Relaxed structures from a DFT study of interstitial O near the interface of Al2O3 on GaN(0001)

They can include metastable forms and reference structures, such as a clean host or a free molecule. Learned potentials proposed many of the starting structures, and made any amorphous part.

A periodic cell (Al52Ga75H4N75O80), relaxed in r2SCAN:
286
Lattice="11.4785 0 0 -0.4415 11.47 0 -0.3313 -0.3754 23.6772" pbc="T T T"
N 8.725 2.442 0.133
N 2.519 3.994 0.071
N 10.943 4.757 0.139
N 7.845 5.468 0.059
N 0.75 9.998 0.137
N 6.52 0.162 0.242
N 0.316 1.664 0.24
N 4.732 6.266 0.184
N 6.94 8.544 0.159
N 3.876 9.363 0.176
N 1.662 7.033 0.272
N 9.136 10.879 0.292
N 10.005 7.772 0.354
Ga 5.143 1.476 0.681
Ga 2.136 2.184 0.699
Ga 7.34 3.717 0.702
Ga 2.507 10.609 0.742
Ga 10.463 2.981 0.79
Ga 4.302 4.459 0.757
Ga 1.214 5.21 0.817
Ga 9.551 5.951 0.844
Ga 6.547 6.735 0.783
Ga 3.458 7.57 0.824
Ga 5.644 9.816 0.831
Ga 10.945 11.309 0.831
Ga 8.285 0.715 0.865
Ga 0.302 8.29 0.903
Ga 8.663 9.072 0.901
N 5.164 1.428 2.668
N 2.099 2.189 2.676
N 10.484 2.955 2.742
N 7.379 3.711 2.697
N 4.291 4.48 2.72
N 6.516 6.773 2.743
N 2.52 10.612 2.71
N 8.269 0.677 2.791
N 1.212 5.242 2.757
N 9.592 5.985 2.787
N 3.416 7.554 2.761
N 0.33 8.295 2.821
N 8.703 9.077 2.824
N 5.627 9.842 2.767
N 10.932 11.354 2.771
Ga 3.413 0.922 3.348
Ga 5.621 3.201 3.341
Ga 6.488 0.172 3.374
Ga 0.339 1.68 3.368
Ga 8.71 2.468 3.388
Ga 2.536 3.958 3.37
Ga 10.928 4.727 3.409
Ga 7.817 5.48 3.383
Ga 4.746 6.264 3.362
Ga 1.66 7.019 3.416
Ga 10.028 7.779 3.416
Ga 6.935 8.556 3.416
Ga 3.848 9.348 3.378
Ga 0.778 10.091 3.413
Ga 9.157 10.869 3.418
N 6.5 0.17 5.323
N 3.408 0.922 5.307
N 0.333 1.679 5.326
N 8.722 2.456 5.343
N 5.627 3.21 5.301
N 2.527 3.969 5.328
N 7.829 5.502 5.332
N 4.744 6.279 5.316
N 3.851 9.345 5.329
N 10.928 4.734 5.358
N 1.651 7.025 5.358
N 10.039 7.792 5.362
N 6.947 8.577 5.357
N 0.768 10.089 5.356
N 9.164 10.867 5.362
Ga 4.303 4.488 5.93
Ga 8.269 0.668 5.976
Ga 5.17 1.435 5.953
Ga 2.09 2.186 5.978
Ga 10.493 2.947 5.987
Ga 7.389 3.723 5.967
Ga 1.211 5.244 5.998
Ga 9.592 6.007 5.981
Ga 6.514 6.785 5.961
Ga 3.418 7.556 5.958
Ga 0.327 8.305 5.994
Ga 8.725 9.079 5.99
Ga 5.617 9.86 5.969
Ga 2.528 10.615 5.979
Ga 10.932 11.37 5.996
N -0.092 -0.11 7.949
N 8.274 0.66 7.929
N 5.162 1.442 7.899
N 2.084 2.187 7.938
N 10.502 2.942 7.945
N 7.399 3.73 7.918
N 4.307 4.504 7.874
N 9.591 6.01 7.928
N 6.529 6.809 7.904
N 3.414 7.566 7.903
N 0.331 8.301 7.946
N 8.747 9.081 7.937
N 5.618 9.878 7.917
N 2.518 10.617 7.925
N 1.203 5.251 7.965
Ga 5.62 3.221 8.514
Ga 2.562 3.971 8.531
Ga 4.757 6.296 8.49
Ga 6.961 8.611 8.53
Ga 3.85 9.355 8.543
Ga 6.494 0.2 8.573
Ga 3.413 0.917 8.579
Ga 0.33 1.655 8.618
Ga 8.724 2.441 8.55
Ga 10.89 4.739 8.581
Ga 7.827 5.522 8.569
Ga 1.666 7.049 8.575
Ga 10.049 7.779 8.591
Ga 0.774 10.073 8.611
Ga 9.178 10.87 8.587
N 5.619 3.242 10.446
N 4.772 6.325 10.409
N 6.464 0.264 10.526
N 3.392 0.913 10.534
N 8.733 2.447 10.489
N 2.598 3.974 10.485
N 7.801 5.532 10.533
N 10.054 7.75 10.542
N 6.971 8.669 10.462
N 3.843 9.373 10.479
N 9.202 10.883 10.532
N 0.326 1.624 10.605
N 10.867 4.741 10.555
N 1.692 7.028 10.558
N 0.787 10.014 10.572
Ga 7.385 3.714 11.047
Ga 1.22 5.213 10.984
Ga 2.104 2.203 11.141
Ga 10.473 2.925 11.135
Ga 4.37 4.562 11.055
Ga 6.497 6.87 11.088
Ga 3.483 7.589 11.089
Ga 8.759 9.107 11.102
Ga 5.615 9.931 11.074
Ga 8.267 0.665 11.192
Ga 5.11 1.528 11.194
Ga 0.326 8.232 11.245
Ga 2.524 10.599 11.204
Ga 9.528 6.019 11.281
Ga -0.523 11.263 11.297
H 8.302 0.598 12.724
O 1.129 5.02 12.815
O 7.325 3.344 12.871
O 4.843 4.822 12.875
O 6.579 7.396 12.852
O 3.902 7.529 12.887
O 9.065 8.968 12.93
O 5.311 10.04 12.883
O 4.677 2.024 12.992
O 1.854 2.42 12.966
O 10.431 3.009 13.076
O 9.043 6.139 13.14
O 0.217 7.84 13.141
O -0.254 10.7 13.09
O 2.545 10.815 13.079
Al 5.64 3.363 13.746
Al 0.587 3.557 13.742
Al 8.141 7.673 13.68
Al 5.296 8.431 13.806
Al 8.765 2.926 13.875
Al 4.074 6.074 13.897
Al 0.869 6.38 13.905
Al 4.135 10.948 13.978
Al 10.566 9.196 14.073
Al 3.011 2.371 14.342
Al 1.135 11.092 14.296
O 8.698 1.358 14.74
O 2.462 6.202 14.713
O -0.242 5.278 14.836
O 4.158 3.687 14.944
Al 9.387 5.763 14.918
O 6.961 8.649 14.858
O 5.616 0.5 14.99
O 4.267 9.459 14.978
O 3.173 0.725 15.141
O 5.072 6.874 15.092
O 9.616 7.657 15.107
O 0.489 0.775 15.174
O 6.666 3.007 15.231
O 1.489 3.138 15.249
O 8.974 4.06 15.156
O 0.706 9.558 15.207
O 9.472 10.288 15.215
Al 10.208 0.546 15.359
Al 7.086 1.205 15.587
O 7.551 5.993 15.677
Al 7.987 9.667 15.917
Al 6.497 7.355 16.141
Al 7.478 4.261 16.271
Al 2.524 6.556 16.436
Al 4.575 0.887 16.484
Al 0.719 2.097 16.542
Al -0.065 5.218 16.631
O 7.309 11.122 16.554
O 10.398 1.639 16.739
Al 4.353 4.031 16.672
Al 4.118 9.22 16.667
O 0.795 6.75 16.764
O 2.687 8.245 16.833
Al 0.952 8.856 16.818
O 9.783 5.843 16.938
Al 9.554 7.611 17.062
O 7.945 8.334 17.104
O 6.221 1.47 17.212
O 3.903 2.427 17.228
O 5.928 4.592 17.336
O 3.203 5.25 17.39
O 5.346 8.102 17.373
O 10.732 8.875 17.415
O 0.219 3.716 17.468
O 4.036 10.803 17.46
O 8.524 3.838 17.757
O 1.633 1.479 17.962
Al 9.553 2.458 18.009
Al 7.197 0.373 18.074
O 1.515 9.817 18.401
O 8.575 1.157 18.741
Al 9.067 5.354 18.704
Al 1.579 0.038 18.931
Al 3.375 2.377 18.911
O 9.632 7.161 18.989
Al 10.353 9.441 19.04
O -0.595 11.145 19.045
Al 5.055 7.724 19.08
Al 5.891 4.68 19.156
O 5.976 10.792 19.247
Al 0.362 3.533 19.346
O 10.62 2.254 19.441
O 2.193 3.702 19.376
O 10.722 4.976 19.442
Al 2.912 5.38 19.376
O 4.633 6.048 19.401
Al 4.158 10.703 19.357
O 3.516 0.672 19.519
O 1.629 6.704 19.455
O 3.732 8.87 19.461
O 8.778 10.133 19.498
O 4.852 3.31 19.647
Al 1.897 8.522 19.649
Al 9.952 0.555 19.723
O 7.528 5.183 19.711
Al -0.268 6.699 19.84
O 6.496 8.104 19.95
Al 7.17 9.676 19.879
O 0.035 8.54 20.095
O 1.694 0.204 20.812
O 6.735 2.114 21.347
O 0.549 3.654 21.298
O 3.015 5.204 21.307
O 4.001 10.687 21.325
O 9.308 0.648 21.42
Al 5.261 2.99 21.55
O 1.968 8.854 21.452
O 0.558 -0.273 21.579
O 3.481 2.367 21.566
O 8.96 3.848 21.59
O 5.776 4.803 21.562
O 10.745 6.309 21.579
Al 3.278 0.576 21.671
Al 7.577 5.105 21.658
O 7.952 6.887 21.749
O 4.783 7.676 21.738
O 7.209 9.768 21.653
Al 8.34 2.131 21.927
Al 2.243 3.676 21.851
Al 10.607 4.498 21.933
Al 6.596 8.079 21.898
O 9.927 9.139 21.858
Al 0.287 9.441 21.895
Al 4.454 5.928 22.007
Al 3.633 9.064 21.997
Al 8.753 10.469 22.14
Al 9.546 7.444 22.215
H 6.236 -0.246 22.899
H -0.028 1.199 22.898
H 1.306 6.673 22.929
N 3.065 0.501 23.62
N 5.257 2.858 23.672

A periodic cell (Al52Ga75H4N75O80), relaxed in r2SCAN:
286
Lattice="11.4785 0 0 -0.4415 11.47 0 -0.3313 -0.3754 23.6772" pbc="T T T"
N 5.62 3.245 -0.001
N 8.758 2.451 0.126
N 2.541 4 0.07
N 10.969 4.772 0.13
N 7.876 5.487 0.051
N 0.783 10.048 0.051
N 6.545 0.172 0.232
N 0.344 1.671 0.201
N 4.752 6.269 0.172
N 6.965 8.55 0.151
N 3.906 9.371 0.181
N 1.689 7.051 0.26
N 10.042 7.808 0.308
N 9.157 10.875 0.287
Ga 5.166 1.485 0.673
Ga 2.161 2.194 0.702
Ga 7.376 3.731 0.697
Ga 2.544 10.631 0.727
Ga 10.493 2.994 0.779
Ga 4.325 4.467 0.754
Ga 1.239 5.229 0.805
Ga 9.586 5.98 0.821
Ga 6.564 6.743 0.774
Ga 3.486 7.578 0.818
Ga 5.672 9.827 0.825
Ga 10.966 11.325 0.802
Ga 8.307 0.725 0.855
Ga 0.337 8.326 0.864
Ga 8.685 9.072 0.893
N 5.189 1.439 2.663
N 2.118 2.2 2.674
N 10.511 2.966 2.729
N 7.406 3.724 2.69
N 4.313 4.489 2.716
N 1.236 5.257 2.747
N 6.537 6.782 2.734
N 2.541 10.622 2.696
N 10.957 11.367 2.743
N 8.293 0.686 2.781
N 9.619 6.005 2.767
N 3.441 7.563 2.755
N 0.356 8.319 2.786
N 8.727 9.084 2.813
N 5.652 9.852 2.761
Ga 3.436 0.933 3.341
Ga 5.645 3.212 3.334
Ga 6.511 0.182 3.368
Ga 0.361 1.691 3.361
Ga 8.735 2.478 3.378
Ga 2.556 3.971 3.365
Ga 10.951 4.741 3.396
Ga 7.845 5.494 3.37
Ga 4.767 6.272 3.359
Ga 1.681 7.035 3.401
Ga 10.059 7.794 3.402
Ga 6.957 8.564 3.408
Ga 3.87 9.358 3.368
Ga 0.801 10.107 3.403
Ga 9.183 10.878 3.403
N 6.52 0.178 5.317
N 3.427 0.931 5.301
N 0.351 1.687 5.319
N 8.744 2.465 5.332
N 5.646 3.22 5.295
N 2.543 3.979 5.322
N 10.947 4.743 5.348
N 7.85 5.513 5.32
N 4.761 6.287 5.312
N 1.668 7.036 5.346
N 10.063 7.802 5.348
N 6.967 8.584 5.349
N 3.868 9.354 5.32
N 0.787 10.1 5.346
N 9.187 10.876 5.349
Ga 5.188 1.444 5.949
Ga 4.318 4.496 5.927
Ga -0.085 -0.089 5.993
Ga 8.29 0.676 5.964
Ga 2.107 2.196 5.975
Ga 10.512 2.956 5.983
Ga 7.408 3.732 5.955
Ga 1.229 5.255 5.993
Ga 9.613 6.018 5.972
Ga 6.532 6.791 5.954
Ga 3.435 7.565 5.953
Ga 0.347 8.316 5.989
Ga 8.746 9.087 5.978
Ga 5.635 9.867 5.96
Ga 2.547 10.626 5.975
N -0.074 -0.099 7.947
N 8.292 0.665 7.915
N 5.175 1.449 7.894
N 2.097 2.197 7.935
N 10.519 2.948 7.943
N 7.414 3.737 7.904
N 4.314 4.51 7.87
N 9.608 6.018 7.92
N 6.54 6.811 7.897
N 3.427 7.572 7.902
N 0.347 8.31 7.941
N 8.764 9.086 7.926
N 5.631 9.879 7.906
N 2.534 10.627 7.922
N 1.217 5.258 7.962
Ga 8.736 2.448 8.541
Ga 5.633 3.232 8.505
Ga 2.572 3.976 8.541
Ga 4.768 6.298 8.49
Ga 6.977 8.615 8.517
Ga 3.864 9.362 8.542
Ga 6.51 0.201 8.556
Ga 3.424 0.929 8.582
Ga 0.349 1.665 8.627
Ga 10.905 4.745 8.58
Ga 7.842 5.526 8.559
Ga 1.677 7.055 8.576
Ga 10.066 7.786 8.587
Ga 0.792 10.081 8.611
Ga 9.194 10.876 8.576
N 5.627 3.256 10.431
N 4.778 6.322 10.413
N 6.986 8.667 10.448
N 6.483 0.251 10.502
N 3.398 0.927 10.536
N 8.735 2.452 10.479
N 2.598 3.977 10.501
N 7.812 5.535 10.521
N 10.069 7.755 10.541
N 3.852 9.377 10.482
N 9.215 10.885 10.52
N 0.342 1.635 10.622
N 10.874 4.744 10.554
N 1.695 7.032 10.559
N 0.803 10.02 10.573
Ga 7.388 3.721 11.046
Ga 1.223 5.219 10.999
Ga 10.471 2.928 11.135
Ga 4.372 4.559 11.07
Ga 6.508 6.87 11.07
Ga 3.487 7.589 11.087
Ga 8.771 9.11 11.091
Ga 5.63 9.925 11.063
Ga 8.278 0.667 11.173
Ga 5.143 1.524 11.17
Ga 2.12 2.214 11.195
Ga 2.536 10.615 11.207
Ga 9.533 6.022 11.274
Ga 0.338 8.242 11.254
Ga -0.514 11.27 11.289
H 8.311 0.601 12.704
O 1.104 5.043 12.832
O 6.574 7.389 12.834
O 4.784 1.947 12.943
O 7.305 3.38 12.871
O 4.759 4.786 12.916
O 3.873 7.516 12.89
O 9.065 8.966 12.92
O 5.331 10.004 12.879
O 1.83 2.465 13.029
O 10.384 3.015 13.069
O 9.029 6.14 13.131
O -0.252 10.697 13.077
O 2.551 10.853 13.092
O 0.225 7.865 13.164
Al 5.595 3.32 13.742
Al 8.131 7.676 13.661
Al 0.501 3.6 13.771
Al 5.289 8.389 13.807
Al 8.717 2.913 13.873
Al 4.017 6.076 13.92
Al 0.834 6.389 13.936
Al 4.161 10.901 13.937
Al 10.562 9.207 14.065
Al 1.115 11.165 14.291
Al 2.832 2.419 14.513
O 8.619 1.336 14.723
O -0.298 5.246 14.816
O 2.42 6.214 14.766
Al 9.339 5.745 14.908
O 6.959 8.627 14.854
O 5.508 0.483 15.019
O 4.106 3.608 14.997
O 4.241 9.428 14.972
O 0.374 0.827 15.097
O 5.075 6.864 15.063
O 9.654 7.636 15.102
O 3.017 0.775 15.225
O 6.635 2.99 15.226
O 8.97 4.023 15.174
O 0.704 9.665 15.239
O 9.433 10.254 15.209
Al 10.114 0.515 15.331
O 1.347 3.175 15.336
Al 7.003 1.184 15.587
O 7.529 5.955 15.635
Al 7.956 9.645 15.942
Al 6.496 7.325 16.124
Al 7.461 4.233 16.275
Al 4.473 0.861 16.508
Al 2.406 6.512 16.514
Al 0.593 1.985 16.573
Al -0.162 5.063 16.619
O 7.244 11.1 16.551
Al 4.336 3.982 16.721
Al 4.061 9.174 16.663
O 10.289 1.462 16.797
O 0.734 6.494 16.906
O 2.57 8.239 16.856
Al 0.975 9.157 16.898
O 9.723 5.827 16.952
Al 9.628 7.616 17.02
O 7.972 8.276 17.082
O 6.143 1.449 17.211
O 3.825 2.393 17.316
O 5.921 4.561 17.345
O 5.321 8.071 17.349
O 3.225 5.235 17.417
O 10.771 8.916 17.447
O -0.01 3.556 17.496
O 3.962 10.768 17.464
O 8.495 3.819 17.767
O 1.454 1.342 17.974
Al 9.554 2.455 18.019
Al 7.147 0.375 18.075
O 1.545 9.889 18.49
Al 9.07 5.356 18.688
O 8.503 1.176 18.765
Al 3.44 2.377 19.041
O 9.702 7.219 18.997
Al 5.067 7.694 19.064
Al 10.272 9.303 19.131
Al 1.508 0.069 19.154
Al 5.923 4.672 19.166
O 5.901 10.802 19.248
Al 0.331 3.458 19.37
O 2.175 3.656 19.356
O 10.717 4.953 19.438
Al 2.929 5.338 19.368
O 4.659 6.021 19.416
O 1.672 6.651 19.448
O 3.739 8.827 19.433
O 8.686 10.118 19.369
Al 4.081 10.67 19.363
O -0.615 11.002 19.387
O 10.568 2.2 19.488
O 3.387 0.637 19.597
Al 1.936 8.462 19.642
Al 9.878 0.511 19.701
O 4.904 3.293 19.668
O 7.552 5.211 19.709
Al -0.196 6.651 19.808
O 6.497 8.102 19.936
Al 7.109 9.697 19.866
O 0.107 8.48 20.102
O 1.292 0.862 21.097
O 1.269 10.884 21.169
O 0.561 3.648 21.296
O 3.047 5.161 21.293
O 3.969 10.656 21.317
O 9.331 0.621 21.428
O 6.766 2.096 21.364
O 2.04 8.603 21.48
O 3.53 2.365 21.553
Al 5.301 2.976 21.597
O 8.98 3.855 21.589
O 5.815 4.795 21.565
O 10.779 6.311 21.56
O 7.231 9.762 21.639
Al 3.173 0.56 21.66
Al 7.61 5.12 21.66
O 7.998 6.909 21.731
O 4.824 7.659 21.743
O 9.996 9.208 21.763
Al 0.407 9.38 21.823
Al 8.377 2.131 21.919
Al 2.262 3.649 21.853
Al 10.626 4.509 21.924
Al 6.622 8.072 21.888
Al 4.477 5.914 21.987
Al 3.662 9.03 22.002
Al 8.758 10.466 22.147
Al 9.597 7.48 22.164
H 6.25 -0.231 22.888
H 0.027 1.278 22.855
H 1.356 6.695 22.917
N 3.092 0.524 23.634

A periodic cell (Al52Ga75H4N75O80), relaxed in r2SCAN:
286
Lattice="11.4785 0 0 -0.4415 11.47 0 -0.3313 -0.3754 23.6772" pbc="T T T"
N 5.621 3.261 0.002
N 8.776 2.458 0.144
N 2.568 4.017 0.095
N 10.985 4.795 0.103
N 7.91 5.505 0.069
N 0.796 10.091 0.057
N 6.557 0.191 0.243
N 0.359 1.696 0.196
N 4.785 6.284 0.2
N 6.994 8.562 0.168
N 3.932 9.4 0.183
N 1.714 7.078 0.264
N 10.065 7.842 0.332
N 9.16 10.897 0.306
Ga 5.177 1.497 0.679
Ga 2.174 2.211 0.713
Ga 7.397 3.751 0.696
Ga 2.555 10.646 0.73
Ga 10.511 3.029 0.769
Ga 4.342 4.494 0.776
Ga 1.247 5.258 0.79
Ga 9.62 6.006 0.817
Ga 6.597 6.76 0.789
Ga 3.51 7.602 0.815
Ga 0.367 8.366 0.849
Ga 5.694 9.841 0.825
Ga 10.979 11.346 0.799
Ga 8.316 0.742 0.876
Ga 8.705 9.09 0.911
N 5.201 1.459 2.672
N 2.128 2.219 2.683
N 10.523 2.989 2.728
N 7.415 3.742 2.693
N 4.327 4.506 2.734
N 1.248 5.278 2.741
N 2.556 10.643 2.706
N 10.966 11.39 2.749
N 8.302 0.707 2.8
N 9.637 6.024 2.77
N 6.554 6.801 2.75
N 3.458 7.583 2.758
N 0.374 8.344 2.785
N 8.739 9.105 2.832
N 5.667 9.872 2.767
Ga 3.447 0.953 3.344
Ga 5.659 3.229 3.343
Ga 6.519 0.2 3.375
Ga 0.369 1.712 3.361
Ga 8.749 2.5 3.378
Ga 2.564 3.994 3.364
Ga 10.967 4.762 3.393
Ga 7.863 5.513 3.37
Ga 4.782 6.293 3.362
Ga 1.695 7.057 3.391
Ga 10.078 7.814 3.395
Ga 6.969 8.585 3.414
Ga 3.885 9.377 3.368
Ga 0.813 10.129 3.401
Ga 9.195 10.899 3.408
N 6.522 0.197 5.328
N 3.435 0.954 5.308
N 0.357 1.708 5.324
N 8.751 2.484 5.338
N 5.654 3.237 5.306
N 2.55 3.998 5.326
N 10.956 4.761 5.348
N 7.86 5.529 5.324
N 4.768 6.305 5.319
N 1.677 7.053 5.342
N 10.073 7.818 5.345
N 3.878 9.373 5.325
N 6.971 8.603 5.358
N 0.797 10.121 5.351
N 9.191 10.895 5.358
Ga 4.324 4.515 5.927
Ga -0.079 -0.07 5.988
Ga 8.292 0.695 5.964
Ga 5.194 1.463 5.958
Ga 2.113 2.216 5.973
Ga 10.519 2.978 5.982
Ga 7.415 3.752 5.958
Ga 1.235 5.276 5.99
Ga 9.624 6.036 5.968
Ga 6.539 6.808 5.953
Ga 3.441 7.584 5.95
Ga 0.355 8.331 5.979
Ga 8.754 9.099 5.971
Ga 5.641 9.885 5.967
Ga 2.56 10.646 5.97
N -0.076 -0.083 7.946
N 8.283 0.682 7.921
N 5.176 1.469 7.914
N 2.097 2.216 7.94
N 10.519 2.968 7.946
N 7.413 3.754 7.911
N 4.315 4.526 7.875
N 9.614 6.033 7.918
N 6.542 6.825 7.899
N 3.427 7.593 7.902
N 0.35 8.322 7.931
N 8.765 9.093 7.919
N 5.634 9.899 7.921
N 2.55 10.651 7.922
N 1.219 5.277 7.962
Ga 8.736 2.465 8.536
Ga 5.634 3.256 8.511
Ga 2.57 3.999 8.539
Ga 4.766 6.318 8.484
Ga 6.981 8.626 8.514
Ga 3.867 9.375 8.546
Ga 6.506 0.218 8.571
Ga 3.422 0.954 8.584
Ga 0.345 1.683 8.616
Ga 10.909 4.766 8.587
Ga 7.851 5.545 8.554
Ga 1.678 7.072 8.579
Ga 10.071 7.8 8.586
Ga 0.803 10.092 8.573
Ga 9.183 10.881 8.554
N 4.769 6.341 10.405
N 6.98 8.672 10.446
N 6.461 0.269 10.544
N 8.726 2.463 10.474
N 5.621 3.279 10.45
N 2.592 3.998 10.498
N 7.821 5.549 10.513
N 10.071 7.767 10.538
N 3.854 9.389 10.499
N 0.83 10.036 10.521
N 9.184 10.879 10.495
N 3.386 0.965 10.565
N 0.328 1.642 10.622
N 10.876 4.759 10.563
N 1.692 7.052 10.559
Ga 7.396 3.745 11.036
Ga 1.22 5.244 11.02
Ga 10.458 2.945 11.137
Ga 4.359 4.592 11.074
Ga 6.505 6.871 11.05
Ga 3.478 7.593 11.107
Ga 8.761 9.101 11.103
Ga 5.637 9.919 11.071
Ga 8.281 0.68 11.167
Ga 5.124 1.563 11.166
Ga 2.08 2.258 11.193
Ga 2.542 10.638 11.17
Ga -0.537 11.251 11.193
Ga 9.538 6.035 11.302
Ga 0.333 8.271 11.256
H 8.347 0.613 12.698
O 1.168 5.029 12.848
O 6.559 7.329 12.821
O 7.302 3.401 12.867
O 4.745 4.838 12.915
O 3.842 7.493 12.913
O 9.009 8.892 12.921
O 5.357 9.931 12.898
O -0.295 10.459 12.887
O 4.687 2.127 12.98
O 10.364 3.014 13.05
O 1.866 2.528 13.067
O 0.208 7.822 13.13
O 2.567 10.915 13.128
O 9.008 6.084 13.15
Al 8.103 7.593 13.668
Al 5.663 3.476 13.762
Al 0.477 3.594 13.803
Al 5.312 8.281 13.824
Al 8.711 2.9 13.879
Al 0.825 6.382 13.931
Al 3.944 6.059 13.981
Al 4.18 10.722 13.957
Al 0.964 11.003 14.047
Al 3.263 2.317 14.137
Al 10.509 9.089 14.077
O 0.27 0.782 14.636
O 8.541 1.311 14.719
O -0.328 5.279 14.746
O 2.367 6.277 14.834
O 6.96 8.558 14.859
O 5.296 0.516 14.978
O 4.103 3.682 15.018
Al 9.369 5.711 14.976
O 4.244 9.317 14.992
O 5.096 6.803 15.055
O 9.703 7.611 15.098
Al 10.067 0.484 15.21
O 6.628 2.974 15.215
O 9.001 3.965 15.201
O 0.641 9.68 15.175
O 9.385 10.226 15.165
O 2.807 1.119 15.372
O 0.887 3.245 15.524
Al 6.883 1.14 15.554
O 7.526 5.891 15.621
Al 7.942 9.601 15.958
Al 6.514 7.269 16.141
Al 0.909 1.483 16.167
Al 7.489 4.173 16.313
Al -0.024 4.666 16.471
O 7.122 11.05 16.495
Al 4.316 0.921 16.571
Al 2.274 6.582 16.602
O 10.503 1.343 16.665
Al 3.986 9.105 16.684
Al 4.285 4.022 16.766
O 9.741 5.751 16.932
O 2.4 8.341 16.897
Al 9.753 7.559 17.014
Al 0.948 9.731 16.98
O 0.724 6.103 17.062
O 8.04 8.21 17.06
O 6.044 1.421 17.174
O 1.342 0.122 17.302
O 5.311 8.035 17.336
O 5.936 4.502 17.368
O 3.304 5.375 17.434
O 3.845 10.747 17.392
O 3.736 2.459 17.464
O 10.864 8.922 17.465
O -0.227 3.496 17.772
O 8.529 3.688 17.771
Al 9.769 2.393 17.854
Al 7.086 0.369 18.046
O 8.575 1.132 18.613
Al 9.148 5.249 18.635
O 1.768 9.915 18.843
O 9.773 7.21 18.973
Al 5.117 7.649 19.059
Al 10.216 9.151 19.145
Al 1.384 0.023 19.213
Al 6.009 4.652 19.176
O 5.774 10.812 19.199
Al 3.565 2.459 19.256
O 2.281 3.754 19.346
O 8.572 10.027 19.334
Al 3.766 10.588 19.268
Al 0.46 3.565 19.441
Al 2.994 5.403 19.362
O 10.773 10.842 19.403
O 3.202 0.725 19.518
O 0.653 1.754 19.468
O 4.747 5.978 19.457
O 1.683 6.616 19.526
O 3.772 8.696 19.465
Al 9.731 0.252 19.641
O 10.657 1.885 19.552
O 10.667 4.915 19.669
O 7.629 5.193 19.696
Al 1.945 8.393 19.746
O 5.059 3.265 19.768
Al -0.175 6.645 19.855
Al 6.97 9.736 19.886
O 6.517 8.089 19.952
O 0.111 8.459 20.141
O 1.508 -0.259 21.248
O 3.844 10.644 21.232
O 0.609 3.679 21.334
O 3.117 5.163 21.329
O 9.255 0.575 21.38
O 6.761 2.012 21.431
O 3.454 2.325 21.472
O 2.03 8.611 21.55
Al 5.348 2.969 21.649
O 8.985 3.816 21.603
O 5.884 4.797 21.614
O 10.818 6.359 21.623
Al 3.085 0.479 21.678
Al 7.664 5.137 21.661
O 8.046 6.926 21.743
O 7.168 9.789 21.657
O 4.856 7.662 21.784
O 9.98 9.257 21.759
Al 0.461 9.594 21.769
Al 8.379 2.102 21.94
Al 2.293 3.69 21.893
Al 10.629 4.55 21.859
Al 6.648 8.07 21.898
Al 4.539 5.915 22.015
Al 3.666 9.023 21.991
Al 9.644 7.535 22.186
Al 8.719 10.457 22.17
H 6.281 -0.197 22.899
H 0.03 1.283 22.851
H 1.371 6.752 22.922
N 3.11 0.546 23.651
